DFT (LDA) run on monoclinic Ge5Si [C2] finished: calculated widest gap near the Fermi level = 0.548 eV, calculated gap between filled and empty levels = 0.548 eV
DFT-PBEsol run on 2H-CuYO2 finished: calculated widest gap near the Fermi level = 2.640 eV, calculated gap between filled and empty levels = 2.640 eV; vs experiment: CuYO2 (phase not stated): optical gap 3.5 eV